Simulation summary

trigonal RbSrGaF6 [P312] | r2SCAN with spin–orbit coupling | hole-band spin splitting 0.00 meV | energy separation of the spin-split conduction bands 0.00 meV
tetragonal ZrSnO4 [I41/a] | r2SCAN with spin–orbit coupling | hole-band spin splitting 0.00 meV | spin-splitting parameter α of the valence band 0.00 eV Å | energy separation of the spin-split conduction bands 0.00 meV | conduction-band spin-splitting coefficient α 0.00 eV Å
tetragonal Rb2Mg2InBr7 [I4/mmm] | r2SCAN with spin–orbit coupling | hole-band spin splitting 0.00 meV | spin-splitting parameter α of the valence band 0.00 eV Å | energy separation of the spin-split conduction bands 0.00 meV | conduction-band spin-splitting coefficient α 0.00 eV Å
monoclinic AgBiSnSe3 [P21/m] | r2SCAN with spin–orbit coupling | hole-band spin splitting 0.00 meV | spin-splitting parameter α of the valence band 0.00 eV Å | energy separation of the spin-split conduction bands 0.00 meV | conduction-band spin-splitting coefficient α 0.00 eV Å
trigonal CsTl2Sb2Cl9 [P-3m1] | r2SCAN with spin–orbit coupling | hole-band spin splitting 0.00 meV | spin-splitting parameter α of the valence band 0.00 eV Å | energy separation of the spin-split conduction bands 0.00 meV | conduction-band spin-splitting coefficient α 0.00 eV Å
trigonal MgPtTeO6 [P-31c] | r2SCAN with spin–orbit coupling | hole-band spin splitting 0.00 meV | spin-splitting parameter α of the valence band 0.00 eV Å | energy separation of the spin-split conduction bands 0.00 meV | conduction-band spin-splitting coefficient α 0.00 eV Å
Ba2Sr2Bi2S [I4/mmm] | r2SCAN with spin–orbit coupling | hole-band spin splitting 0.00 meV | spin-splitting parameter α of the valence band 0.00 eV Å | energy separation of the spin-split conduction bands 0.00 meV | conduction-band spin-splitting coefficient α 0.00 eV Å
monoclinic Mg2CdTe3 [Cc] | r2SCAN with spin–orbit coupling | hole-band spin splitting 0.00 meV | energy separation of the spin-split conduction bands 0.00 meV
triclinic C32H30Si2 [P-1] | r2SCAN with spin–orbit coupling | hole-band spin splitting 0.00 meV | spin-splitting parameter α of the valence band 0.00 eV Å | energy separation of the spin-split conduction bands 0.00 meV | conduction-band spin-splitting coefficient α 0.00 eV Å
Cs2PBr5 [I4mm] | r2SCAN with spin–orbit coupling | hole-band spin splitting 0.00 meV | energy separation of the spin-split conduction bands 0.00 meV
monoclinic lanthanum diarsenide (LaAs2) [P21/c] | r2SCAN with spin–orbit coupling | hole-band spin splitting 0.00 meV | spin-splitting parameter α of the valence band 0.00 eV Å | energy separation of the spin-split conduction bands 0.00 meV | conduction-band spin-splitting coefficient α 0.00 eV Å
rhombohedral CaSn2N2 [R-3m] | r2SCAN with spin–orbit coupling | hole-band spin splitting 0.00 meV | spin-splitting parameter α of the valence band 0.00 eV Å | energy separation of the spin-split conduction bands 0.00 meV | conduction-band spin-splitting coefficient α 0.00 eV Å
monoclinic Tl2Ge2S5 [C2/c] | r2SCAN with spin–orbit coupling | hole-band spin splitting 0.00 meV | spin-splitting parameter α of the valence band 0.00 eV Å | energy separation of the spin-split conduction bands 0.00 meV | conduction-band spin-splitting coefficient α 0.00 eV Å
Ba3SrTa2O9 [P63/mmc] | r2SCAN with spin–orbit coupling | hole-band spin splitting 0.00 meV | spin-splitting parameter α of the valence band 0.00 eV Å | energy separation of the spin-split conduction bands 0.00 meV | conduction-band spin-splitting coefficient α 0.00 eV Å
monoclinic MgSnSi2O6 [C2/c] | r2SCAN with spin–orbit coupling | hole-band spin splitting 0.00 meV | spin-splitting parameter α of the valence band 0.00 eV Å | energy separation of the spin-split conduction bands 0.00 meV | conduction-band spin-splitting coefficient α 0.00 eV Å
Y(OH)2F [P21/m] | r2SCAN with spin–orbit coupling | hole-band spin splitting 0.00 meV | spin-splitting parameter α of the valence band 0.00 eV Å | energy separation of the spin-split conduction bands 0.00 meV | conduction-band spin-splitting coefficient α 0.00 eV Å
rhombohedral Fr5Rb3H8 [R-3m] | r2SCAN with spin–orbit coupling | hole-band spin splitting 0.00 meV | spin-splitting parameter α of the valence band 0.00 eV Å | energy separation of the spin-split conduction bands 0.00 meV | conduction-band spin-splitting coefficient α 0.00 eV Å
triclinic CuTiPSe5 [P-1] | r2SCAN with spin–orbit coupling | hole-band spin splitting 0.00 meV | spin-splitting parameter α of the valence band 0.00 eV Å | energy separation of the spin-split conduction bands 0.00 meV | conduction-band spin-splitting coefficient α 0.00 eV Å
KUNbO6 [Pnma] | r2SCAN with spin–orbit coupling | hole-band spin splitting 0.00 meV | spin-splitting parameter α of the valence band 0.00 eV Å | energy separation of the spin-split conduction bands 0.00 meV | conduction-band spin-splitting coefficient α 0.00 eV Å
cubic Fr2PdBr6 [Fm-3m] | r2SCAN with spin–orbit coupling | hole-band spin splitting 0.00 meV | spin-splitting parameter α of the valence band 0.00 eV Å | energy separation of the spin-split conduction bands 0.00 meV | conduction-band spin-splitting coefficient α 0.00 eV Å
monoclinic calcium triphosphide (CaP3) [C2/m] | r2SCAN with spin–orbit coupling | hole-band spin splitting 0.00 meV | spin-splitting parameter α of the valence band 0.00 eV Å | energy separation of the spin-split conduction bands 0.00 meV | conduction-band spin-splitting coefficient α 0.00 eV Å
triclinic C7H9N3O4 [P-1] | r2SCAN with spin–orbit coupling | hole-band spin splitting 0.00 meV | spin-splitting parameter α of the valence band 0.00 eV Å | energy separation of the spin-split conduction bands 0.00 meV | conduction-band spin-splitting coefficient α 0.00 eV Å
trigonal KHgInF6 [P-31c] | r2SCAN with spin–orbit coupling | hole-band spin splitting 0.00 meV | spin-splitting parameter α of the valence band 0.00 eV Å | energy separation of the spin-split conduction bands 0.00 meV | conduction-band spin-splitting coefficient α 0.00 eV Å
monoclinic C10H6N2S2 [C2/c] | r2SCAN with spin–orbit coupling | hole-band spin splitting 0.00 meV | spin-splitting parameter α of the valence band 0.00 eV Å | energy separation of the spin-split conduction bands 0.00 meV | conduction-band spin-splitting coefficient α 0.00 eV Å
orthorhombic osmium oxytetrafluoride (OsOF4) [P212121] | r2SCAN with spin–orbit coupling | hole-band spin splitting 14 meV | spin-splitting parameter α of the valence band 0.07 eV Å | energy separation of the spin-split conduction bands 15 meV | conduction-band spin-splitting coefficient α 0.07 eV Å
triclinic Tl4GeSiSe6 [P1] | r2SCAN with spin–orbit coupling | hole-band spin splitting 5 meV | energy separation of the spin-split conduction bands 33 meV
trigonal BaCa(SO4)2 [P-3m1] | r2SCAN with spin–orbit coupling | hole-band spin splitting 0.00 meV | spin-splitting parameter α of the valence band 0.00 eV Å | energy separation of the spin-split conduction bands 0.00 meV | conduction-band spin-splitting coefficient α 0.00 eV Å
orthorhombic LiScHfO4 [Imma] | r2SCAN with spin–orbit coupling | hole-band spin splitting 0.00 meV | spin-splitting parameter α of the valence band 0.00 eV Å | energy separation of the spin-split conduction bands 0.00 meV | conduction-band spin-splitting coefficient α 0.00 eV Å
LiLu(CO3)2 [R-3] | r2SCAN with spin–orbit coupling | hole-band spin splitting 0.00 meV | spin-splitting parameter α of the valence band 0.00 eV Å | energy separation of the spin-split conduction bands 0.00 meV | conduction-band spin-splitting coefficient α 0.00 eV Å
monoclinic RbCaTaS4 [P21/m] | r2SCAN with spin–orbit coupling | hole-band spin splitting 0.00 meV | spin-splitting parameter α of the valence band 0.00 eV Å | energy separation of the spin-split conduction bands 0.00 meV | conduction-band spin-splitting coefficient α 0.00 eV Å
orthorhombic SrYAuSe2S [Cmcm] | r2SCAN with spin–orbit coupling | hole-band spin splitting 0.00 meV | spin-splitting parameter α of the valence band 0.00 eV Å | energy separation of the spin-split conduction bands 0.00 meV | conduction-band spin-splitting coefficient α 0.00 eV Å
orthorhombic Cu2TeSeS2 [Cmc21] | r2SCAN with spin–orbit coupling | hole-band spin splitting 0.00 meV | spin-splitting parameter α of the valence band 0.08 eV Å | energy separation of the spin-split conduction bands 67 meV